Calculated properties

| crystal | space group | theory | elastic constant C33 [GPa] | elastic constant C44 [GPa] | polycrystalline Poisson's ratio ν (Hill average) | polycrystalline longitudinal elastic wave velocity vl [km/s] | speed of sound (shear waves, polycrystal) [km/s] | θD from elastic constants [K] |
|---|---|---|---|---|---|---|---|---|
| tetragonal SrMgTiPt2 | No. 119 | DFT-HSE06 | 140.4 | 24.34 | 0.354 | 3.892 | 1.848 | 223.9 |
| KCdSbCl6 | P312 | optPBE-vdW | 18.75 | 7.93 | 0.349 | 3.085 | 1.486 | 158.7 |
| trigonal Hf2Ti2CN3 | No. 164 | DFT-HSE06 | 657.8 | 83.99 | 0.270 | 6.910 | 3.878 | 582.9 |
| trigonal Pt2Al3 | No. 164 | DFT-r2SCAN | 320.1 | 90.69 | 0.283 | 5.396 | 2.968 | 391.6 |